LiGeSi (space group R3m), (11-20) surface plane, slab thickness = 5.8 Å | r²SCAN+D3(BJ)-ATM | density of states N(E) averaged over approximately E_F ± 0.2 eV 0.237 states/eV per atom
AlGaCo2, (110)-oriented film, ~8 Å thick, outermost Al replaced by Zn | DFT (PBEsol) | density of states N(E) averaged over approximately E_F ± 0.2 eV 0.902 states/eV per atom | spin polarization around the Fermi energy -24.80 % | highest spin moment of any atom 0.296 μB
tetrataenite (FeNi), (101) surface plane, slab thickness = 8.2 Å | DFT (PBEsol) | density of states N(E) averaged over approximately E_F ± 0.2 eV 0.900 states/eV per atom | spin polarization around the Fermi energy -63.99 % | highest spin moment of any atom 2.911 μB
Al2CoIr (space group Fm-3m), (110) surface plane, slab thickness = 4.1 Å | r2SCAN meta-GGA | density of states N(E) averaged over approximately E_F ± 0.2 eV 0.926 states/eV per atom
Al6Co (space group Immm), (110) surface plane, slab thickness = 11.3 Å | DFT (PBEsol) | density of states N(E) averaged over approximately E_F ± 0.2 eV 0.458 states/eV per atom
Ni2CoSi6 (space group Immm), (100) surface plane, slab thickness = 7.6 Å | DFT-LDA | density of states N(E) averaged over approximately E_F ± 0.2 eV 0.266 states/eV per atom
Re2MoTi (space group Fm-3m), (110) surface plane, slab thickness = 6.6 Å | DFT (PBE) | density of states N(E) averaged over approximately E_F ± 0.2 eV 1.145 states/eV per atom
bcc Fe (space group Im-3m), (110) surface, 22.0 Å film | DFT-LDA | density of states N(E) averaged over approximately E_F ± 0.2 eV 1.111 states/eV per atom | spin polarization around the Fermi energy 29.62 % | highest spin moment of any atom 2.434 μB
NiCoSi2 (space group P21), (100) surface plane, slab thickness = 8.8 Å | DFT (PBE) | density of states N(E) averaged over approximately E_F ± 0.2 eV 0.564 states/eV per atom
InBP2 (space group R3m) | DFT-LDA | density of states N(E) averaged over approximately E_F ± 0.2 eV 0.102 states/eV per atom
MoSi2-type AlAu2, (001) surface plane, slab thickness = 8.8 Å | vdW-DF-cx | density of states N(E) averaged over approximately E_F ± 0.2 eV 0.322 states/eV per atom
Cu4SrAs2 (space group R-3m) | DFT-LDA | density of states N(E) averaged over approximately E_F ± 0.2 eV 0.206 states/eV per atom